Calculated properties

We ran r²SCAN+U on Eu2RhPd (space group Amm2) and found that its energy of the trivalent state above the divalent one is 0.22 eV per ion and its shrinkage in volume from the divalent to the trivalent state is 11.1 %. We ran PBE on PdNb2S5 (space group C2/m) and found that its volume is 19.5 Å³/atom.